Calculated properties

Pb15TiO17 (Pmm2) by r2SCAN => formation energy -1.44 eV/atom
HgP2 (P63/mmc) by optB86b-vdW => formation energy 0.02 eV/atom
Zr4RuPd (P4/mmm) by r2SCAN => formation energy -0.46 eV/atom
Y6WO12 (R-3) by r2SCAN => formation energy -3.63 eV/atom; vs measured: formation enthalpy -6694 kJ/mol